Calculated properties

## Ge2 Pd5 Tb2 in C2/m, slab: large
RPBE results
remark: −0.57 eV on another face
DFT-RPBE adsorption energy of atomic oxygen minus that of CO: -0.035 eV

## Pd5 Ta1 in C2/m, slab: large
RPBE results
remark: +0.26 eV and +0.22 eV on other faces
DFT-RPBE adsorption energy of atomic oxygen minus that of CO: 1.012 eV

## Mg1 Pd1 Sm1 in P-62m
RPBE results
remark: −1.58 eV on another face
DFT-RPBE adsorption energy of atomic oxygen minus that of CO: -1.136 eV